DFT results

Formula  Functional  Remark  Electronic dielectric constant  Static dielectric constant
amorphous Si93Al7 oxynitride with 91% N  r2SCAN+rVV10  a learned potential made the glass  4.01  8.44
non-crystalline (TiO2)0.726(Nb2O5)0.274  r2SCAN+rVV10  a learned potential made the glass  5.10  26.5
non-crystalline Hf0.53Zr0.47O1.333N0.444  r2SCAN+rVV10  a learned potential made the glass  5.42  27.2
amorphous Si86Sr8Al6 oxide  r2SCAN+rVV10  a learned potential made the glass; the cells have voids  2.30  5.28
amorphous Zn2SnO4  r2SCAN+rVV10  a learned potential made the glass  4.27  14.5
non-crystalline (SiO2)0.758(Ga2O3)0.242  r2SCAN+rVV10  a learned potential made the glass; the cells have voids  2.45  5.62
non-crystalline (HfO2)0.614(SrO)0.328(Ta2O5)0.058  r2SCAN+rVV10  a learned potential made the glass  3.86  17.5
non-crystalline Si0.69Mg0.23B0.08O1.603N0.084  r2SCAN+rVV10  a learned potential made the glass  2.37  5.47
amorphous Zr77Y23 oxide  r2SCAN+rVV10  a learned potential made the glass  4.49  22.5
non-crystalline AlO0.704N0.531  r2SCAN+rVV10  a learned potential made the glass  3.46  9.13
non-crystalline (ZrO2)0.475(TiO2)0.42(Nb2O5)0.105  r2SCAN+rVV10  a learned potential made the glass  5.07  26.4
non-crystalline Si0.67Zr0.17Al0.09Ca0.07O1.191N0.463  r2SCAN+rVV10  a learned potential made the glass  3.22  8.87